Crystal & System & Theory & Remark & Result \\
\hline
reaction Mo(N(CH3)2)4* → Mo(CH3NCH2)(N(CH3)2)3* + H* on Mo(321) precovered with 3.0 N(CH3)2 per nm² & slab area 1.67 × 10⁻¹⁴ cm² per cell & harmonic transition-state theory on RPBE//rev-vdW-DF2 & may be too fast, as any rise to the separated fragments isn't counted; the reactant is unbound in this method, so this means little & lg(k$_{fwd}$/s⁻¹) at 200 °C 8.5; lg(k$_{fwd}$/s⁻¹) at 300 °C 9.2; lg(k$_{fwd}$/s⁻¹) at 400 °C 9.8 \\
CH$_3$CH$_2$I* dissociation to CH$_2$CH$_2$I* + H* on Cl/Ir(111) with 7.8 Cl atoms/nm² & slab area 1.03 × 10⁻¹⁴ cm² per cell & harmonic transition-state theory on r2SCAN+rVV10//rev-vdW-DF2 & the same calculation in rev-vdW-DF2 missed its lab check on clean surfaces' barriers; the barrier may be too high, as the path starts above the reactants' lowest state; the layer rearranges into a higher form than its reference, and a lower one may exist; the search may have missed a lower arrangement of the layer & lg(k$_{fwd}$/s⁻¹) at 200 °C -0.2; lg(k$_{fwd}$/s⁻¹) at 300 °C 2.0; lg(k$_{fwd}$/s⁻¹) at 400 °C 3.5; log10 of the reverse rate coefficient in s⁻¹ per surface site at 300 °C, for unit coverages of the reacting species 11.8; log₁₀ of the reaction probability per gas-surface collision at 300 °C, without blocking by the layer -10.1 \\
(CH3)2NNH2(ads) → CH3N(CH2)NH2(ads) + H(ads) on Ru(0001) at a NH precoverage of 9.8 nm⁻² & A = 1.02 nm² & harmonic transition-state theory on rev-vdW-DF2 & this method missed its lab check on clean surfaces' barriers; the layer rearranges into a higher form than its reference, and a lower one may exist; may be too fast, as any rise to the separated fragments isn't counted & lg(k$_{fwd}$/s⁻¹) at 200 °C 1.8; lg(k$_{fwd}$/s⁻¹) at 300 °C 3.4; lg(k$_{fwd}$/s⁻¹) at 400 °C 4.6; log₁₀ of the reaction probability per gas-surface collision at 300 °C, without blocking by the layer -7.7 \\
CH$_3$CH(CH$_3$)OH* dissociation to CH$_3$C(CH$_3$)OH* + H* on PF$_3$/Rh(111) with 3.0 PF$_3$ species/nm² & slab area 1.01 × 10⁻¹⁴ cm² per cell & harmonic transition-state theory on optB88-vdW//rev-vdW-DF2 & the same calculation in rev-vdW-DF2 missed its lab check on clean surfaces' barriers; may be too fast, as any rise to the separated fragments isn't counted & lg(k$_{fwd}$/s⁻¹) at 200 °C 4.5; lg(k$_{fwd}$/s⁻¹) at 300 °C 5.9; lg(k$_{fwd}$/s⁻¹) at 400 °C 6.9 \\
dissociation of SiH$_3$N(C(CH$_3$)(NCH$_3$))(CH$_3$)* into Me-amd* and SiH$_3$* on Co/Si-terminated CoSi$_2$(110) & Me-amd: N,N'-dimethylacetamidinate & harmonic transition-state theory on r2SCAN+rVV10//rev-vdW-DF2 & the same calculation in rev-vdW-DF2 missed its lab check on barriers; it probably has a faster way to split; DFT didn't follow the whole path & lg(k$_{fwd}$/s⁻¹) at 200 °C 11.6; lg(k$_{fwd}$/s⁻¹) at 300 °C 11.7; lg(k$_{fwd}$/s⁻¹) at 400 °C 11.8; log10 of the reverse rate coefficient in s⁻¹ per surface site at 300 °C, for unit coverages of the reacting species -4.4; reactive sticking coefficient at 300 °C (log10) 0.0 \\